Calculated properties

lanthanum platinum silicide La2PtSi3 [Imm2, no. 44] by r2SCAN → net magnetic moment μ 0.00 μB per atom
copper iron fluoride Cu3FeF6 [P-31m, no. 162] by r2SCAN → density ρ 4.63 g/cm3, cohesive energy Ec 3.88 eV per atom
Cu2CrO5 [C2/c] by r2SCAN+U → density ρ 4.72 g/cm3
La4Ni3Zn5 [Pm] by PBE → density ρ 7.13 g/cm3, energy relative to competing phases 16 meV per atom, cohesive energy Ec 3.43 eV per atom, Fermi-level density of states 0.62 per eV per atom
cesium vanadium fluoride Cs7V2F11 [I4/mmm, no. 139], bands: r2scan by r2SCAN → frontier d-band width W 0.96 eV, t_max (frontier d bands) 0.115 eV, on-site energy spread within the frontier d manifold 0.04 eV
nickel disulfide [Pbca, no. 61] by PBE → net magnetic moment μ 0.00 μB per atom
lithium palladium oxide Li2PdO2 [Immm, no. 71] by r2SCAN+rVV10 → net magnetic moment μ 0.00 μB per atom
Ta5W5Ge2C8 [R3m] by r2SCAN → density ρ 14.43 g/cm3, energy relative to competing phases 128 meV per atom, cohesive energy Ec 7.68 eV per atom, Fermi-level density of states 0.29 per eV per atom
WOsGe [F-43m] by PBE → net magnetic moment μ 0.00 μB per atom
potassium copper gallium fluoride KCuGaF6 [P-421m, no. 113] by r2SCAN+rVV10 → calculated Eg 1.28 eV
hafnium cobalt silicide HfCo2Si2 [I4/mmm, no. 139], (112) surface plane, non-spin-polarized by r2SCAN → surface energy 2.41 J m-2
Zr-Ti-Cu compound ZrTiCu [Cmcm, no. 63] by PBE → formation energy per atom -0.08 eV per atom
uranium nitride bromide [Pmmn, no. 59] by r2SCAN+rVV10 → calculated Eg 0.59 eV
niobium telluride Nb5Te4 [I4/m, no. 87] by r2SCAN → formation energy per atom -0.44 eV per atom
barium iron oxide Ba2FeO3 [Immm, no. 71] by r2SCAN+U → net magnetic moment μ 0.00 μB per atom
Lu2Hf2BS3 [P-3m1, no. 164], non-spin-polarized by PBE → formation energy per atom -1.46 eV per atom
Pb4BiO4(PO4) [P-1, no. 2] by HSE06+D3 → formation energy per atom -1.51 eV per atom
La-Pd-Bi compound La3Pd3Bi4 [I-43d, no. 220] by PBE → formation energy per atom -0.87 eV per atom
BaPt(CN)4 [Immm] by HSE06 → calculated Eg 4.63 eV
potassium iron chromium sulfide K4FeCrS4 [I222, no. 23] by r2SCAN → formation energy per atom -1.16 eV per atom
ZnBe2N2 [I-4m2] by r2SCAN → average volume per atom 8.8 Å³ per atom
TiSiO4 [F-43m] by HSE06 → calculated minimum direct band gap 6.20 eV, density ρ 1.91 g/cm3, energy relative to competing phases 36 meV per atom
cesium ytterbium magnesium fluoride Cs2YbMgF6 [Fm-3m, no. 225] by PBE → formation energy per atom -3.24 eV per atom
Sb2O3 [Iba2] by r2SCAN+rVV10 → density ρ 5.94 g/cm3, energy relative to competing phases 22 meV per atom, cohesive energy Ec 4.26 eV per atom; vs measured: Sb2O3 (phase not stated): density = 5.76 g/cm³ (one of two listed values), cohesive energy = 4.14 eV per atom (heats of formation)
Ac2NiPdO6 [R-3] by r2SCAN+rVV10 → largest local moment 1.43 μ_B, magnetization 0.00 T, E(lowest non-FM order) − E(FM) -68 meV per magnetic atom
titanium tantalum silicide Ti4TaSi3 [I4/mcm, no. 140] by r2SCAN → average volume per atom 15.5 Å³ per atom
KTaBr3Cl3 [R3m, no. 160] by HSEsol → formation energy per atom -1.47 eV per atom
calcium magnesium selenide CaMg3Se4 [P3m1, no. 156] by r2SCAN → net magnetic moment μ 0.00 μB per atom
Na2Ba2OTe2 [I4/mmm, no. 139] by r2SCAN+rVV10 → average volume per atom 29.7 Å³ per atom
K3NaS2 [P21/m] by HSEsol → formation energy per atom -1.17 eV per atom
RbTiF4 [P4/mmm] by r2SCAN+U → density ρ 3.38 g/cm3, energy relative to competing phases 32 meV per atom
Li-Ce-Ru compound LiCeRu [Pnma, no. 62] by r2SCAN → density ρ 6.99 g/cm3, cohesive energy Ec 4.19 eV per atom, Fermi-level density of states 0.56 per eV per atom